{"compound": "wurtzite AlN", "space_group": "P63mc", "system": "(11-20) surface, 9.4 Å film", "method": "PBEsol", "remark": "doubtful: it includes the strain energy of another functional's geometry", "surface energy [J/m²]": 2.38}
{"compound": "Sc2InN3", "space_group": "C2/m, No. 12", "system": "(100)-oriented surface, 20.4 Å slab", "method": "LDA", "remark": "doubtful: it includes the strain energy of another functional's geometry", "surface energy [J/m²]": 1.24}
{"compound": "In5N2P3", "space_group": "R3m, No. 160", "system": "(11-20)-oriented surface, 3.9 Å slab", "method": "PBEsol", "surface energy [J/m²]": 0.48}
{"compound": "Li2CaSiO4 (lithium calcium silicate)", "space_group": "I-42m, No. 121", "system": "(100)-oriented surface, 10.0 Å slab", "method": "rigid-ion Morse (force field)", "surface energy [J/m²]": 1.24}
{"compound": "Ni3S2", "space_group": "R32", "system": "(0001) surface, 9.5 Å film", "method": "PBE", "surface energy [J/m²]": 1.23}
{"compound": "In2Ga3As5", "space_group": "R3m, No. 160", "system": "(11-20)-oriented surface, 8.2 Å slab", "method": "r²SCAN+D3(BJ)", "remark": "doubtful: it includes the strain energy of another functional's geometry", "surface energy [J/m²]": 0.71}
{"compound": "TiWRh2", "space_group": "P4/mmm, No. 123", "system": "(110)-oriented surface, 7.9 Å slab", "method": "PBEsol", "surface energy [J/m²]": 2.84}
{"compound": "NaLaS2", "space_group": "I41/amd", "system": "(110) surface, 4.1 Å film", "method": "PET-OMAD-S (machine-learned potential)", "surface energy [J/m²]": 0.57}
{"compound": "RbAuI3", "space_group": "C2/m, No. 12", "system": "(100)-oriented surface, 11.7 Å slab", "method": "PBEsol", "surface energy [J/m²]": 0.12}
{"compound": "CdZnTe2", "space_group": "I-42d, No. 122", "system": "(110)-oriented surface, 8.9 Å slab", "method": "PW91", "remark": "doubtful: it includes the strain energy of another functional's geometry", "surface energy [J/m²]": 0.21}
{"compound": "PdAuSn8", "space_group": "C222, No. 21", "system": "(010)-oriented surface, 5.9 Å slab", "method": "PBE", "surface energy [J/m²]": 0.26}
{"compound": "SrGa4", "space_group": "I4/mmm", "system": "(100) surface, 8.8 Å film", "method": "rSCAN", "remark": "doubtful: it includes the strain energy of another functional's geometry", "surface energy [J/m²]": 0.72}
{"compound": "wurtzite copper(I) chloride", "space_group": "P63mc, No. 186", "system": "(11-20)-oriented surface, 3.7 Å slab", "method": "PET-OMAD-S (machine-learned potential)", "surface energy [J/m²]": 0.11}
{"compound": "rock-salt ZrC", "space_group": "Fm-3m", "system": "(001) surface, 7.1 Å film", "method": "LDA", "remark": "doubtful: it includes the strain energy of another functional's geometry", "surface energy [J/m²]": 1.99, "experiment": "ZrC (Fm-3m): mean surface energy = 0.9 J/m²"}
{"compound": "antifluorite lithium sulfide", "system": "(111)-oriented surface, 6.6 Å slab", "method": "PBE", "surface energy [J/m²]": 0.33}
{"compound": "Pb2SeS", "space_group": "P4/mmm, No. 123", "system": "(110)-oriented surface, 9.2 Å slab", "method": "MACE-MPA-0 (machine-learned potential)", "surface energy [J/m²]": 0.22}
{"compound": "tetragonal lanthanum vanadate", "system": "(110)-oriented surface, 10.5 Å slab", "method": "PBEsol", "surface energy [J/m²]": 0.67}
{"compound": "β-silicon nitride", "space_group": "P63/m, No. 176", "system": "(0001)-oriented surface, 5.9 Å slab", "method": "non-SCC DFTB (tight binding)", "surface energy [J/m²]": 1.60, "experiment": "Si3N4 (phase not stated): mean surface energy = 1.8 J/m² (clean powder)"}
{"compound": "H4NF", "space_group": "P63mc", "system": "(10-10) surface, 3.8 Å film", "method": "PBEsol", "remark": "doubtful: it includes the strain energy of another functional's geometry", "surface energy [J/m²]": 0.19}
{"compound": "GaN (gallium nitride)", "system": "(10-10)-oriented surface, 11.0 Å slab", "method": "PBEsol", "surface energy [J/m²]": 1.78}
{"compound": "GaAlNAs", "space_group": "P3m1, No. 156", "system": "(11-20)-oriented surface, 3.5 Å slab", "method": "LDA", "surface energy [J/m²]": 0.37}
{"compound": "CsCl-type potassium iodide", "system": "(110)-oriented surface, 9.2 Å slab", "method": "PBE", "surface energy [J/m²]": 0.12, "experiment": "KI (Fm-3m): surface energy = 0.139 J/m² ((001) face, extrapolated to 0 K, cleavage or contact angle)"}
{"compound": "SiPb", "space_group": "P63mc, No. 186", "system": "(10-10)-oriented surface, 3.8 Å slab", "method": "SevenNet-0 (machine-learned potential)", "surface energy [J/m²]": 0.41}
{"compound": "CrFeTe2", "space_group": "P-3m1, No. 164", "system": "(11-20)-oriented surface, 6.0 Å slab", "method": "LDA", "remark": "doubtful: it includes the strain energy of another functional's geometry", "surface energy [J/m²]": 1.12}
{"compound": "Ni2AgSn", "space_group": "Fm-3m, No. 225", "system": "(110)-oriented surface, 4.3 Å slab", "method": "PBEsol", "surface energy [J/m²]": 1.20}
{"compound": "γ-lithium iron(III) oxide", "space_group": "I41/amd, No. 141", "system": "(001)-oriented surface, 6.3 Å slab", "method": "PET-OMat-S (machine-learned potential)", "remark": "not the ground state", "surface energy [J/m²]": 0.86}
{"compound": "NiFe", "space_group": "R-3m, No. 166", "system": "(10-10)-oriented surface, 5.0 Å slab", "method": "EAM (force field)", "surface energy [J/m²]": 1.83}
{"compound": "GeSiO4", "space_group": "Cmmm, No. 65", "system": "(010)-oriented surface, 15.3 Å slab", "method": "rigid-ion Morse (force field)", "surface energy [J/m²]": 1.89}
{"compound": "PtCu5", "space_group": "P-3m1, No. 164", "system": "(10-10)-oriented surface, 4.5 Å slab", "method": "PET-OMat-S (machine-learned potential)", "surface energy [J/m²]": 1.63}
{"compound": "hcp iron", "system": "(0001)-oriented surface, 7.7 Å slab", "method": "LDA", "remark": "doubtful", "surface energy [J/m²]": 3.69, "experiment": "Fe (δ, Im-3m): mean surface energy = 2.08 J/m² (polycrystal)"}
{"compound": "LaIrGe3", "space_group": "I4mm, No. 107", "system": "(100)-oriented surface, 6.7 Å slab", "method": "r2SCAN", "remark": "doubtful: it includes the strain energy of another functional's geometry", "surface energy [J/m²]": 1.09}
{"compound": "CuCrSe2 (copper chromium diselenide)", "space_group": "R3m, No. 160", "system": "(11-20)-oriented surface, 3.6 Å slab", "method": "LDA", "surface energy [J/m²]": 0.58}